Calculated properties

Task: estimate the PET-OMat-S (machine-learned potential) result for NaFeF$_{6}$ (space group R$\bar{3}$, rhombohedral).
Answer: minimum optical phonon frequency ω$_{min}$ at the Γ point (imaginary modes negative) -68.65 cm-1

Task: estimate the HSE06+BSE result for LaInO$_{3}$ (space group Pm$\bar{3}$m, cubic).
Answer: optical reflectance for 589 nm light 14.62 % and n at 589 nm 2.238

Task: estimate the LDA result for AuCd$_{4}$ (space group I4/m, tetragonal).
Answer: volume per atom 18.2 Å³/atom

Task: estimate the r2SCAN result for NaAgTa$_{2}$N$_{4}$ (space group P1, triclinic).
Answer: calculated minimum direct energy gap 2.265 eV

Q: What does r2SCAN give for rhombohedral InGaAl5As7 (space group R3m) (at the lattice parameters of InGaAl5P7)?
A: The bulk modulus B is 112 GPa.

Task: estimate the MACE-MPA-0 (machine-learned potential) result for Sc2BiSb (space group P3m1) (P3m1 order with 12% unlike pairs).
Answer: volume per atom 26.7 Å³/atom

Q: What does optPBE-vdW give for C$_{3}$N (space group Cmmm, orthorhombic)?
A: The volume per atom is 12.8 Å³/atom.

Q: What does rVV10 give for Ga$_{5}$B$_{3}$N$_{7}$Sb (space group P3m1, trigonal)?
A: The N(E) within ~0.4 eV of E$_{F}$ is 0.080 states/eV per atom.

Task: estimate the PBEsol result for KAcFeH$_{6}$ (space group P3m1, trigonal) (remark: doubtful).
Answer: average high-frequency dielectric constant 6.641 and static refractive index n(0) averaged over directions 2.577

Q: What does PBEsol+D3(BJ) give for Mg2SeS (space group P-4m2)?
A: The volume per atom is 23.6 Å³/atom.

Q: What does rev-vdW-DF2 give for H3Se2 (space group P1)?
A: The electron effective mass m* is 0.46 m₀.

Q: What does rVV10 give for C$_{18}$H$_{12}$CuS$_{12}$ (space group P$\bar{1}$, triclinic) (+1.5% isotropic strain within the (010) plane)?
A: The N(E) within ~0.4 eV of E$_{F}$ is 0.141 states/eV per atom, the E$_{strain}$ is 0.567 meV per atom and the half-trace of the in-plane stress tensor (compression negative) is 0.487 GPa.

Q: What does DD-r2SCANH give for SrBi$_{2}$PbO$_{6}$ (space group R3, rhombohedral) (constrained to the SrBi$_{2}$TiO$_{6}$ lattice)?
A: The calculated band gap E$_{g}$ is 3.45 eV.

Task: estimate the r2SCAN result for YLuH2O2S2 (space group Pm) (+2.4% biaxial strain in the (001) plane).
Answer: strong-absorption edge at α = 10 × 10⁴ cm⁻¹ 4.020 eV, optical reflectance for 589 nm light 15.31 %, n at 589 nm 2.285, extinction coefficient at 589 nm 0.000 and extinction coefficient at 193 nm 1.287

Task: estimate the rev-vdW-DF2 result for Hf3PtS2Se6 (space group P2/m).
Answer: E$_{f}$ -1.10 eV per atom

Q: What does HSE06 give for Rb2GeClBr5 (space group I4mm) (+2.4% biaxial strain in the (001) plane, other dimensions held)?
A: The electron effective mass m* is 0.49 m₀.

Task: estimate the rVV10 result for TaSe$_{5}$ (space group Cmcm, orthorhombic) (+0.5% isotropic strain within the (100) plane).
Answer: N(E) within ~0.4 eV of E$_{F}$ 0.402 states/eV per atom, E$_{strain}$ 0.239 meV per atom and half-trace of the in-plane stress tensor (compression negative) 0.294 GPa

Q: What does PET-MAD-S 1.6 (machine-learned potential) give for K2LiSb (space group Cmcm)?
A: The bulk modulus B is 15 GPa.

Q: What does PBEsol+SOC give for VIrSi (space group P$\bar{6}$2m, hexagonal)?
A: The N(E) within ~0.2 eV of E$_{F}$ is 0.964 states/eV per atom, the max. atomic spin moment m$_{s}$ is 0.913 μ_B and the maximum absolute local orbital moment is 0.029 μ_B.

Q: What does OFR2 give for Ba2SrRu3O9 (space group R-3m) (at 6 GPa)?
A: The calculated band gap E$_{g}$ is 0.00 eV.

Task: estimate the PBEsol result for CdZnSiO4 (space group P2/m).
Answer: hole conductivity effective mass (directional harmonic mean) 1.294 m₀ and median photon energy of the optical transitions 9.101 eV

Q: What does PET-OMat-S (machine-learned potential) give for In$_{6}$GaN$_{7}$ (space group R3, rhombohedral) (-1.2% axial strain in the [1$\bar{1}$00] direction)?
A: The volume per atom is 15.3 Å³/atom.

Q: What does LDA give for AlB2-type VB$_{2}$ (space group P6/mmm, hexagonal) (-2.4% isotropic strain within the (0001) plane)?
A: The calculated band gap E$_{g}$ is 0.00 eV.
Experimentally, unstrained VB2 (P6/mmm) has a band gap of 0 eV (a metal, no gap).

Task: estimate the HSE06 result for La$_{2}$Co$_{2}$PbGe$_{3}$Si$_{2}$ (space group Cm, monoclinic) (remark: doubtful: it includes the strain energy of another functional's geometry).
Answer: E$_{f}$ -0.42 eV per atom